Computed values

At the HSE level, calcium orthogermanate (Fddd) shows a computed maximum gap around the Fermi energy of 5.407 eV and a computed E_gap (HOMO-LUMO) of 5.407 eV.
According to GGA-PBEsol, a Sm2Ti2O5S2(101) slab (I4/mmm) (11.2 Å film) has a D(E) averaged from about 0.2 eV below to about 0.2 eV above EF of 1.386 states/eV per atom, a near-EF spin polarization of 99.72 % and a maximum site-projected spin moment of 5.103 Bohr magnetons.
According to GGA-PBEsol, HfPt6Cu (P4/mmm) has a D(E) averaged from about 0.4 eV below to about 0.4 eV above EF of 0.768 states/eV per atom.
At the HSE level, Mn at the Ir position in NaMgIrH6 (F-43m) (1 in 4) shows a computed E_gap (HOMO-LUMO) of 2.886 eV, a total spin magnetic moment of the cell of 2 Bohr magnetons and a maximum site-projected spin moment of 2.082 Bohr magnetons.
At the HSE level, Zr3O4 (Fmmm) shows a D(E) averaged from about 0.4 eV below to about 0.4 eV above EF of 0.179 states/eV per atom.
At the GGA-PBEsol level, a BaSn5Te6(010) slab (C2/m) (20.4 Å film) shows an electron affinity of 4.4 eV.
At the HSE level, a Pb3SnSe2Te2(010) slab (Cm) (8.8 Å film) shows a valence band maximum below the vacuum level of 4.9 eV.
At the r²SCAN+rVV10 level, neutral antisite W on the Mo sublattice (site 2 of 2) in ordered W0.25Mo0.75Se2 (Imm2) (24-atom cell) shows an average outward movement of the atoms coordinating the defect site of -0.001 Å and a maximum host-atom displacement Δr_max of 0.006 Å.
At the GGA-PBEsol level, Ca2PtAl3 (R-3m) shows a formation energy of -0.6 eV/atom.
According to r²SCAN, a Ba2GaSe(001) slab (Cmcm) (9.0 Å film) has a D(E) averaged from about 0.2 eV below to about 0.2 eV above EF of 0.344 states/eV per atom.
According to rev-vdW-DF2, GeSb4S7 (P2_1/m) has a computed maximum gap around the Fermi energy of 1.003 eV and a computed E_gap (HOMO-LUMO) of 1.003 eV.
According to r²SCAN, the (11-20) surface of HfZr2NbN4 (R3m) (7.9 Å film) has a γ_surf of 2.7 J m⁻².